CH3 adsorbed on Al-terminated RuAl(100) precovered with 1.9 chd per nm², 1.61 nm² cell, chd: 1,3-cyclohexadiene by rev-vdW-DF2 => shortest interfacial C–Al bond, adsorbate C to surface Al 2.01 Å, d_C–H of the adsorbed species 1.10 Å